Calculated properties

* Pt(111) surface carrying 5.0 adsorbed bromine atoms per nm², with no termination before adsorption, removal of one surface atom as PtBr4(g), 0.80 nm² slab cell: r2SCAN+rVV10 (remark: not checked against measurements; an upper bound; r2SCAN+rVV10's magnetism here may be an artefact) removal energy (at the easiest site found, with any ligands taken from the surface) 7.55 eV
* Ag(111) surface carrying 13.9 adsorbed chlorine atoms per nm², with no termination before adsorption, removal of one surface atom as AgCl(g), 0.86 nm² slab cell: r2SCAN+rVV10 (remark: not checked against measurements; a rebuilt layer, which a real surface needn't reach; an upper bound) removal energy (at the easiest site found, with any ligands taken from the surface) 2.91 eV
* Cu(110) surface carrying 8.4 adsorbed hydrogen atoms per nm², with no termination before adsorption, removal of one surface atom as CuH(g), 0.72 nm² slab cell: r2SCAN+rVV10 (remark: not checked against measurements; an upper bound) removal energy (at the easiest site found, with any ligands taken from the surface) 3.99 eV
* Al(110) surface carrying 4.4 adsorbed fluorine atoms per nm², with no termination before adsorption, removal of one surface atom as AlF2(g), 0.90 nm² slab cell: rev-vdW-DF2//r2SCAN+rVV10 (remark: not checked against measurements; a rebuilt layer, which a real surface needn't reach; an upper bound) removal energy (at the easiest site found, with any ligands taken from the surface) 3.36 eV
* HCl-adsorbed β-Ga2O3(010) (rearranged, initially clean, 10.2 molecules/nm²), removal of one surface atom as H2O(g), 1.37 nm² slab cell: HSE06//r2SCAN+rVV10 (remark: not checked against measurements; a rebuilt layer, which a real surface needn't reach; an upper bound) removal energy (at the easiest site found, with any ligands taken from the surface) 0.36 eV
* initially bare Si(111), with adatoms and rest atoms (2×2), after adsorbing 3.9 H per nm², removal of one surface atom as SiH(g), 1.53 nm² cell: RPBE//r2SCAN+rVV10 (remark: not checked against measurements; an upper bound) removal energy (at the easiest site found, with any ligands taken from the surface) 4.45 eV
* wurtzite ZnO(0001) hydroxylated with 5.6 bridging OH per nm², after adsorption of 1.8 HF per nm², removal of one surface atom as H2O(g), 1.08 nm² slab cell: RPBE//r2SCAN+rVV10 (remark: not checked against measurements; a rebuilt layer, which a real surface needn't reach; an upper bound; the polar slab has an unscreened field) removal energy (at the easiest site found, with any ligands taken from the surface) 0.68 eV
* restructured amorphous Al2O3 bearing OH groups, of which 5.4 per nm² have been replaced with fluorine, removal of one surface atom as AlF3(g), 1.11 nm² slab cell: HSE06//r2SCAN+rVV10 (remark: not checked against measurements; a rebuilt layer, which a real surface needn't reach; an upper bound; one patch of a glass that a learned potential made) removal energy (at the easiest site found, with any ligands taken from the surface) 3.19 eV